{"compound": "GaAl5Sb3As3", "space_group": "P3m1", "method": "r2SCAN+SOC", "ΔH_f [eV per atom]": -0.37}
{"compound": "ZnPdRhGe", "space_group": "P4mm", "method": "r2SCAN meta-GGA", "ΔH_f [eV per atom]": -0.41}
{"compound": "Na6S2Se", "space_group": "I4/mmm", "method": "DFT-LDA", "ΔH_f [eV per atom]": -1.22}
{"compound": "NiFeNbSi2", "space_group": "I-4m2", "method": "RPA@r2SCAN", "ΔH_f [eV per atom]": -0.38}
{"compound": "Cr5NiPt2N2", "space_group": "I4/mmm", "method": "rev-vdW-DF2", "remark": "doubtful: it includes the strain energy of another functional's geometry", "ΔH_f [eV per atom]": -0.32}
{"compound": "CuZnHf2", "space_group": "P4/mmm", "method": "optB88-vdW", "remark": "doubtful: it includes the strain energy of another functional's geometry", "ΔH_f [eV per atom]": -0.12}
{"compound": "Ca2In2I5Cl", "space_group": "Amm2", "method": "DFT (PBEsol)", "ΔH_f [eV per atom]": -1.41}
{"compound": "Al3ZnLa3Si2", "space_group": "P-62m", "method": "r2SCAN meta-GGA", "ΔH_f [eV per atom]": -0.58}
{"compound": "KCaI3", "space_group": "Cmcm", "method": "SCAN", "remark": "doubtful: it includes the strain energy of another functional's geometry", "ΔH_f [eV per atom]": -1.92}
{"compound": "SrZrCu2Zn2", "space_group": "P-3m1", "method": "r2SCAN+SOC", "ΔH_f [eV per atom]": -0.22}
{"compound": "Pb3Se4", "space_group": "Pbam", "method": "optB88-vdW", "remark": "doubtful: it includes the strain energy of another functional's geometry", "ΔH_f [eV per atom]": -0.34}
{"compound": "Sc3NiAl3Si2", "space_group": "P-62m", "method": "optB88-vdW", "remark": "doubtful: it includes the strain energy of another functional's geometry", "ΔH_f [eV per atom]": -0.75}
{"compound": "Al2InBaGe", "space_group": "Imm2", "method": "optB88-vdW", "remark": "doubtful: it includes the strain energy of another functional's geometry", "ΔH_f [eV per atom]": -0.38}
{"compound": "NbTaAu5AgS8", "space_group": "P-4m2", "method": "AM05", "ΔH_f [eV per atom]": -0.35}
{"compound": "In4Rh3Ir", "space_group": "Im-3m", "method": "PET-OMAD-S (machine-learned potential)", "ΔH_f [eV per atom]": -0.34}
{"compound": "CaCdOSe", "space_group": "P63mc", "method": "MACE-MPA-0 (machine-learned potential)", "ΔH_f [eV per atom]": -1.72}
{"compound": "AlCo4Si3", "space_group": "Im-3m", "method": "DFT-LDA", "remark": "doubtful: it includes the strain energy of another functional's geometry", "ΔH_f [eV per atom]": -0.60}
{"compound": "ordered Mg0.5Hg0.5S", "space_group": "C2/m", "method": "r2SCAN meta-GGA", "ΔH_f [eV per atom]": -0.93}
{"compound": "C40 VSi2", "space_group": "P6222", "method": "RPA@r2SCAN", "ΔH_f [eV per atom]": -0.40, "observed": "formation enthalpy -122 kJ/mol, or -0.422 eV/atom (298 K, Knudsen effusion mass spectrometry)"}
{"compound": "Pd2LaSi", "space_group": "R-3m", "method": "PET-OMAD-S (machine-learned potential)", "ΔH_f [eV per atom]": -0.87}
{"compound": "scheelite ZrGeO4", "method": "DFT (PBEsol)", "ΔH_f [eV per atom]": -2.67}
{"compound": "Cd3S2Te", "space_group": "Imm2", "method": "DFT (PBEsol)", "ΔH_f [eV per atom]": -0.53}
{"compound": "MoCo5", "space_group": "Cmmm", "method": "DFT (PBEsol)", "ΔH_f [eV per atom]": 0.03}
{"compound": "CuAuYSi2", "space_group": "I-4m2", "method": "DFT-LDA", "ΔH_f [eV per atom]": -0.68}